DFT results

compound  space group  functional  first-neighbor distance r(Sb–Se) [angstrom]  first-neighbor distance r(Sn–Se) [angstrom]
orthorhombic SbSe3Sn2  No. 71  r2SCAN+rVV10  2.92  2.96